WC gives the (111) surface of Cs2ZrI6 (Fm-3m) (6.7 Å film) an ionization potential of 5.7 eV.
HSE06@PBE gives a monoclinic HfO₂(010) slab (7.7 Å film) an ionization potential of 4.9 eV.
r2SCAN gives a Sn₂Pb₃SSe₄(112̄0) slab (R3m) (6.4 Å film) a surface energy of 0.4 J/m².
LDA gives an AlRu(001) slab (P2₁3) (9.5 Å film) a density of states within about 0.2 eV of the Fermi level of 0.870 states/eV per atom.
HSE06 predicts that the (100) surface of ThOSe (P4/nmm) (4.0 Å film) has an electron affinity of 2.8 eV.
PBEsol predicts that In₂BrI (Amm2) has a bulk modulus of 22 GPa.
PBE gives a TiHfGe₂Si₂(110) slab (F222) (4.4 Å film) a surface energy of 1.4 J/m².
PBE+rVV10L predicts that a sheet of SnGeSe2 (remark: doubtful) has an electron affinity of 3.8 eV.
PBEsol predicts that the (100) surface of HfTiO4 (C2/m) (10.1 Å film) has a calculated band gap of 2.3 eV. In experiments on HfTiO4 (orthorhombic, Pbcn), the optical gap is 3.42 eV (nanostructure, nanocrystalline sputtered film, allowed indirect transition, optical transmission).
PBE predicts that the (111) surface of CuAu3 (Pm-3m) (4.6 Å film) (remark: doubtful: it includes the strain energy of another functional's geometry) has a surface energy of 0.9 J/m².
PW91 gives W₂NbS₆ (Cm) a calculated band gap of 0.0 eV.
vdW-DF-C09 predicts that an Al₂AgCo(110) slab (P4/mmm) (6.1 Å film) has a density of states within about 0.2 eV of the Fermi level of 0.785 states/eV per atom and a largest spin moment on one atom of 0.009 μB.
r2SCAN+D3(BJ) gives a two-dimensional structure of B₄N₃P (R3̄m) (3 layers) (remark: doubtful) an electron affinity of 2.8 eV.
HSE06 gives an α-quartz SiO₂(0001) slab (P3₂21) (5.5 Å film) an ionization potential of 9.5 eV. As measured, SiO2 (amorphous) has an ionisation energy of 9.4 eV.
PBE gives Nb substituting for Mo in WMoSTe3 (P3m1) (1 in 4) (remark: doubtful) a net spin moment of the cell of 0.000 μB and a largest spin moment on one atom of 0.000 μB.
PBEsol+D3 gives the (110) surface of zinc-blende AlAs (F-43m) (8.1 Å film) an ionization potential of 5.3 eV. Experiment gives AlAs (F-43m) an ionisation energy of 6 eV.
B3LYP predicts that TlScRbCsCl₆ (F4̄3m) has a calculated band gap of 4.8 eV.
HSE06@PBE gives the (11-20) surface of ZnSiN2 (R3m) (6.1 Å film) a calculated smallest direct gap of 2.856 eV.
PBEsol predicts that S substituting for As (next to 4 Al) in GaAl2PAs2 (P3m1) (1 in 8) has a lattice constant a of 3.956 Å, a lattice constant c of 9.611 Å, a mean distance from the doped site to its 4 nearest neighbours of 2.432 Å and a change in volume per atom of -1.269 %.
PBEsol predicts that a slab cut parallel to the (110) plane of AlTi (about 8 Å thick ({100} on the underlying cubic axes), with Hg for the outermost Al) has a net magnetic moment of 0.0 μB per atom.
PET-OMat-S (machine-learned potential) gives SnInAg (Cm) a volume of 24 Å³ per atom.
LDA predicts that a ScYLa₂O₆(010) slab (Cm) (3.7 Å film) has a surface energy of 1.0 J/m².
revPBE predicts that MnP-type CoP has a density of states within about 0.2 eV of the Fermi level of 0.492 states/eV per atom.
PBEsol gives a neutral missing Te atom in a sheet of MoTe₂ (36-atom cell) a height between the outermost atoms of 3.804 Å, a mean outward shift of the defect site's first shell of neighbours of -0.065 Å and a largest shift of a host atom of 0.166 Å.